Computed values

crystal & space group & theory & result \\
\hline
Ca2AgZn3Ge4 & P-4m2 & r²SCAN & formation energy per atom -0.34 eV atom⁻¹ \\
Y$_2$CoCuGe$_4$ & Amm2 & r²SCAN & stiffness matrix element C$_{11}$ 145 GPa; stiffness matrix element C$_{12}$ 77.7 GPa; stiffness matrix element C$_{13}$ 96.9 GPa; stiffness matrix element C$_{22}$ 139 GPa; stiffness matrix element C$_{23}$ 71.0 GPa; stiffness matrix element C$_{33}$ 173 GPa \\
NiTi4O4(PO4)4 & P21/c & r2SCAN+U & site-resolved magnetic moment (Ni) 1.77 μ_B \\
Fe$_3$Ru & Pmmn & r²SCAN & maximum sphere-projected spin moment 2.93 μ_B; E(best non-AM order) − E(best AM order) -203 meV per magnetic atom \\
Tl2CuNiF6 & P4/mmm & r2SCAN+U & effective mass of holes in the a–b plane 1.1 m_0; effective mass of holes in the c direction 7.8 m_0 \\
Gd$_5$Ge$_3$C & P6$_3$/mcm & r²SCAN & d ln M/d ln V -0.04; hydrostatic bulk modulus 74.5 GPa \\
Ti$_4$Ga$_5$Al & P4/m & r²SCAN & imaginary dielectric function ε$_2$ (interband only) at 0.5 eV 48; imaginary dielectric function ε$_2$ (interband only) at 0.75 eV 33; imaginary dielectric function ε$_2$ (interband only) at 1 eV 31; imaginary dielectric function ε$_2$ (interband only) at 1.25 eV 28; imaginary dielectric function ε$_2$ (interband only) at 1.5 eV 23; imaginary dielectric function ε$_2$ (interband only) at 2 eV 20 \\
ScZr$_2$Ag$_6$ & R$\bar{3}$m & r²SCAN & Sc 3d orbital occupancy per atom 1.9; occupied Sc 3d band center relative to the Fermi level -1.58 eV; Zr 4d orbital occupancy per atom 3.2; occupied Zr 4d band center relative to the Fermi level -1.65 eV; Ag 4d orbital occupancy per atom 9.8; occupied Ag 4d band center relative to the Fermi level -5.04 eV \\
Nb$_5$Ni & Cmmm & r²SCAN & DOS at the Fermi level 0.80 per eV per atom \\
TaVMo3 & Cmcm & r²SCAN & DOS at the Fermi level 0.53 per eV per atom \\
TlAg$_2$InBr$_6$ & R3 & r2SCAN + SOC & r²SCAN energy gap with spin-orbit interaction 1.92 eV \\
RhSeBr & C2/m & r2SCAN+rVV10 & m*$_e$ (∥ layers) 0.38 m_0; electron effective mass for density of states calculations 0.78 m_0; N$_c$ at 300 K 1.7e+19 per cm³; energy separation to the next conduction band 0.40 eV; hole effective mass m$_h$* 1.4 m_0; in-plane hole mass 1.4 m_0 \\
Rb$_2$Np(PO$_4$)$_2$ & P$\bar{3}$ & r2SCAN+U & nearest-neighbour P–O distance 1.51 Å; nearest-neighbour Np–O distance 2.25 Å; nearest-neighbour Rb–O distance 2.80 Å \\
Y$_2$O$_2$Te & P6$_3$/mmc & r2SCAN + SOC & magnitude of the valence-band spin splitting 0.00 meV; α (VB spin splitting) 0.00 eV Å; spin splitting of the conduction band 0.00 meV; conduction-band spin-splitting coefficient α 0.00 eV Å \\
K$_3$SrCd$_2$Cl$_9$ & P$\bar{3}$m1 & r2SCAN+rVV10 & effective mass of holes in the a–b plane 1.1 m_0; effective mass of holes in the c direction 2.2 m_0 \\
CaIrZn3 & P4/nmm & r²SCAN & density of states at the Fermi level with spin-orbit coupling 0.39 per eV per atom; atomisation energy per atom including spin-orbit effects 2.94 eV atom⁻¹ \\